Calculations on Rb2Tl4TaNbSe8 (space group P-42m) with PET-OMat-S (machine-learned potential) yield a heat of formation of -0.78 eV per atom.
With DFT-PBEsol, we obtain for Co4InSn4Pb3 (space group Amm2) a heat of formation of 0.04 eV per atom.
With BLYP, we obtain for MgSc2Pd3 (space group P4/mmm) (remark: doubtful: it includes the strain energy of another functional's geometry) a heat of formation of -0.90 eV per atom.
Calculations on RbP2H3O6 (space group P-1) with r2SCAN+rVV10 (remark: doubtful: it includes the strain energy of another functional's geometry) yield a heat of formation of -1.87 eV per atom.